Computed values

compound  case  method  remark  result
reaction Al(iPr-amd)Cl2* → Al(iPr-amd)Cl* + Cl* on Al-terminated NiAl(100)  iPr-amd: N,N'-diisopropylacetamidinate  harmonic transition-state theory on r²SCAN+rVV10//rev-vdW-DF2  the same calculation in rev-vdW-DF2 missed its lab check on barriers  log10 of the forward rate constant in s⁻¹ (200 °C) 8.6; log10 of the forward rate constant in s⁻¹ (300 °C) 9.4; log10 of the forward rate constant in s⁻¹ (400 °C) 10.0; log10 of the backward rate constant in s⁻¹ (300 °C, per site at unit coverages) 5.5; log10 of the reaction probability per collision from the gas (300 °C) 0.0
the reaction (CH3)2NNH2* → CH3N(CH2)NH2* + H* on Mo(110) precovered with 1.7 C6H6 per nm²  1.75 nm² cell  harmonic transition-state theory on optB88-vdW//rev-vdW-DF2  the same calculation in rev-vdW-DF2 missed its lab check on clean surfaces' barriers; may be too fast, as any rise to the separated fragments isn't counted  log10 of the forward rate constant in s⁻¹ (200 °C) 9.1; log10 of the forward rate constant in s⁻¹ (300 °C) 9.7; log10 of the forward rate constant in s⁻¹ (400 °C) 10.2
dissociation of adsorbed SiH2I2 into adsorbed SiHI2 and H on the Si-terminated C54-TiSi2(111) surface precovered with 4.4 CH3CH(CH3)O/nm²  A = 1.36 nm²  harmonic transition-state theory on optB88-vdW//rev-vdW-DF2  the same calculation in rev-vdW-DF2 missed its lab check on clean surfaces' barriers; the surface itself rearranges; the layer rearranges into a lower form than its reference; an adsorbed state may be short-lived; the layer has a lower arrangement that the search missed; counts from the reactant's rearranged layer; the top may be too high, as its layer is in a higher form than the reactant's; the search may have missed a lower arrangement of the layer  log10 of the forward rate constant in s⁻¹ (200 °C) -9.7; log10 of the forward rate constant in s⁻¹ (300 °C) -5.8; log10 of the forward rate constant in s⁻¹ (400 °C) -3.2
reaction Al(CH3CH(CH2)CH3)3* → Al(CH3CH(CH2)CH3)2* + CH3CH(CH2)CH3* on Al-terminated RuAl(100) precovered with 6.2 CO per nm²  A = 1.61 nm²  harmonic transition-state theory on optB88-vdW//rev-vdW-DF2  the same calculation in rev-vdW-DF2 missed its lab check on clean surfaces' barriers; the layer rearranges into a higher form than its reference, and a lower one may exist; an adsorbed state may be short-lived; the barrier may be far too high, as the path may not begin at the reactant's lowest pose; only an estimate, as no saddle converged; may be too fast, as any rise to the separated fragments isn't counted  log10 of the forward rate constant in s⁻¹ (200 °C) -1.4; log10 of the forward rate constant in s⁻¹ (300 °C) 1.1; log10 of the forward rate constant in s⁻¹ (400 °C) 2.9
surface reaction HCOOH_ads → CHOH_ads + O_ads on Ir(211) with 9.1 × 10¹⁴ cm⁻² of preadsorbed CO  A = 1.09 nm²  harmonic transition-state theory on optB88-vdW//rev-vdW-DF2  the same calculation in rev-vdW-DF2 missed its lab check on clean surfaces' barriers; the barrier may be too high, as the path starts above the reactants' lowest state  log10 of the forward rate constant in s⁻¹ (200 °C) -3.0; log10 of the forward rate constant in s⁻¹ (300 °C) -0.3; log10 of the forward rate constant in s⁻¹ (400 °C) 1.6; log10 of the backward rate constant in s⁻¹ (300 °C, per site at unit coverages) 8.6; log10 of the reaction probability per collision from the gas (300 °C, if the layer doesn't block it) -12.4
the reaction CH3C(C)NCCHN* → CH3C(C)NC* + HCN* on Al/Co-terminated CoAl(110) precovered with 2.2 I per nm²  0.91 nm² cell  harmonic transition-state theory on RPBE//rev-vdW-DF2  the barrier may be too high, as the path starts above the reactants' lowest state; the program warned about an electronic state  log10 of the forward rate constant in s⁻¹ (200 °C) 1.4; log10 of the forward rate constant in s⁻¹ (300 °C) 3.6; log10 of the forward rate constant in s⁻¹ (400 °C) 5.2; log10 of the backward rate constant in s⁻¹ (300 °C, per site at unit coverages) -4.1
HCHO(ad) → HCO(ad) + H(ad) on Cp/Rh(111) (Cp precoverage 1.9 × 10¹⁴ cm⁻²)  A = 1.57 nm²  harmonic transition-state theory on RPBE//rev-vdW-DF2  -  log10 of the forward rate constant in s⁻¹ (200 °C) 12.8; log10 of the forward rate constant in s⁻¹ (300 °C) 12.8; log10 of the forward rate constant in s⁻¹ (400 °C) 12.9; log10 of the backward rate constant in s⁻¹ (300 °C, per site at unit coverages) 7.6
F loss from TaF5* to give TaF4* and F* on the Si-terminated (10-12) facet of TaSi2 already carrying 11.8 Si adatoms per nm²  A = 1.53 nm²  harmonic transition-state theory on rev-vdW-DF2  this method missed its lab check on clean surfaces' barriers; may be too fast, as any rise to the separated fragments isn't counted  log10 of the forward rate constant in s⁻¹ (200 °C) 9.8; log10 of the forward rate constant in s⁻¹ (300 °C) 10.2; log10 of the forward rate constant in s⁻¹ (400 °C) 10.4; log10 of the reaction probability per collision from the gas (300 °C) -0.1
cleavage of SiH3Cl* into SiH3* + Cl* on a NbSi2(10-12) slab terminated by Si and pre-covered by 3.9 N(CH3)2 per nm²  A = 1.53 nm²  harmonic transition-state theory on RPBE//rev-vdW-DF2  an adsorbed state may be short-lived; the layer rearranges into a higher form than its reference, and a lower one may exist; only an estimate, as no saddle converged; the reactant is unbound in this method, so this means little  log10 of the forward rate constant in s⁻¹ (200 °C) 0.7; log10 of the forward rate constant in s⁻¹ (300 °C) 2.4; log10 of the forward rate constant in s⁻¹ (400 °C) 3.6
reaction AlCpCl* → AlCl* + (Cp)* on Al-terminated Ni2Al3(10-11)  -  harmonic transition-state theory on r²SCAN+rVV10//rev-vdW-DF2  the same calculation in rev-vdW-DF2 missed its lab check on barriers; the saddle has no imaginary mode on a rigid slab  log10 of the forward rate constant in s⁻¹ (200 °C) 7.8; log10 of the forward rate constant in s⁻¹ (300 °C) 8.9; log10 of the forward rate constant in s⁻¹ (400 °C) 9.7; log10 of the backward rate constant in s⁻¹ (300 °C, per site at unit coverages) 3.2
the reaction MoO2Cl2* → MoO2Cl* + Cl* on Si-terminated tetragonal MoSi2(112) precovered with 7.3 H per nm²  1.24 nm² cell  harmonic transition-state theory on RPBE//rev-vdW-DF2  the surface itself rearranges; the layer rearranges into a higher form than its reference, and a lower one may exist; an adsorbed state may be short-lived; it may split as it lands; may be too fast, as any rise to the separated fragments isn't counted  log10 of the forward rate constant in s⁻¹ (200 °C) 11.2; log10 of the forward rate constant in s⁻¹ (300 °C) 11.5; log10 of the forward rate constant in s⁻¹ (400 °C) 11.7
surface step MoF6* + Si* → MoF5* + SiF* on the Si-terminated Mo3Si(110) surface carrying 8.9 preadsorbed Si per nm²  A = 1.35 nm²  harmonic transition-state theory on optB88-vdW//rev-vdW-DF2  the same calculation in rev-vdW-DF2 missed its lab check on clean surfaces' barriers; the barrier may be far too high, as the path may not begin at the reactant's lowest pose; the barrier may be too low, as DFT didn't follow the whole path; DFT didn't follow the whole path; may be too fast, as any rise to the separated fragments isn't counted  log10 of the forward rate constant in s⁻¹ (200 °C, per site at unit coverages) -0.1; log10 of the forward rate constant in s⁻¹ (300 °C, per site at unit coverages) 2.2; log10 of the forward rate constant in s⁻¹ (400 °C, per site at unit coverages) 3.8
reaction Al(CH3)2BrCl* + ZrBr3* → Zr(CH3)Br3* + Al(CH3)BrCl* on Al-terminated D023-ZrAl3(110)  -  harmonic transition-state theory on RPBE//rev-vdW-DF2  further bonds break past the saddle  log10 of the forward rate constant in s⁻¹ (200 °C, per site at unit coverages) -7.0; log10 of the forward rate constant in s⁻¹ (300 °C, per site at unit coverages) -3.6; log10 of the forward rate constant in s⁻¹ (400 °C, per site at unit coverages) -1.3; log10 of the backward rate constant in s⁻¹ (300 °C, per site at unit coverages) -7.1
SiHI3(a) → SiHI2(a) + I(a) on CoSi2(110)-Co/Si  -  harmonic transition-state theory on rev-vdW-DF2  this method missed its lab check on barriers; an earlier saddle may be higher; it probably has a faster way to split; no saddle, and the path may rise further  log10 of the forward rate constant in s⁻¹ (200 °C) 11.0; log10 of the forward rate constant in s⁻¹ (300 °C) 11.3; log10 of the forward rate constant in s⁻¹ (400 °C) 11.5; log10 of the backward rate constant in s⁻¹ (300 °C, per site at unit coverages) -0.8; log10 of the reaction probability per collision from the gas (300 °C) 0.0
CH2CHCH* → CHCHCH* + H* on the Ni-terminated δ-Ni2Si(100) surface (b < a < c setting) with 15.3 Si/nm² preadsorbed  A = 1.05 nm²  harmonic transition-state theory on RPBE//rev-vdW-DF2  the surface itself rearranges  log10 of the forward rate constant in s⁻¹ (200 °C) -0.5; log10 of the forward rate constant in s⁻¹ (300 °C) 2.1; log10 of the forward rate constant in s⁻¹ (400 °C) 3.9
reaction AlCpCl2* → AlCl2* + (Cp)* on Al/Cu-terminated η2-CuAl(001) (axes b < c < a)  -  harmonic transition-state theory on optB88-vdW//rev-vdW-DF2  the same calculation in rev-vdW-DF2 missed its lab check on barriers  log10 of the forward rate constant in s⁻¹ (200 °C) 5.6; log10 of the forward rate constant in s⁻¹ (300 °C) 6.9; log10 of the forward rate constant in s⁻¹ (400 °C) 7.8; log10 of the backward rate constant in s⁻¹ (300 °C, per site at unit coverages) 7.6; log10 of the reaction probability per collision from the gas (300 °C) 0.0